First-principles data

TiTa4S10 (space group C2/m)
functional: r²SCAN+rVV10
ΔHf: -1.26 eV/atom

Zr₈O₈TeSe₇ (space group No. 146)
functional: r²SCANh
magnetic moment: 0.00 μ_B/atom

BaSn₃O₄ (space group No. 190), point defect Niᵢ
functional: the study of a defect (r²SCAN, against HSE06's band edges)
ΔEf of the defect at midgap under optimal growth conditions for its formation: 2.00 eV
midgap interstitial formation energy E_form relative to the elemental phase: 1.58 eV

Y₂₇BN₂₆ (space group No. 225)
functional: r²SCANh
theoretical density: 5.79 g/cm³
energy relative to the most stable decomposition products: 54 meV/atom

TiW₃ (space group No. 225)
functional: DFT-PBEsol
bulk modulus B: 266 GPa

Pr₉In₃N₂ (space group No. 164)
functional: DFT-r2SCAN
V/N: 28.2 Å³ per atom

alpha-Bi₂Sn₂O₇ (space group No. 9)
functional: DFT-r2SCAN
bulk modulus B: 117 GPa

Cu21Ag19 (space group P1)
functional: DFT-r2SCAN
shear modulus G: 38 GPa
Young's modulus: 104 GPa